{"formula": "CoLa2O6Zr", "sg": "P4/mmm", "xc": "PBEsol", "formation enthalpy [eV per atom]": -2.85}
{"formula": "Li3Mn2Ni5O12", "sg": "C2", "xc": "PBE+U", "volume per atom [A^3/atom]": 9.5}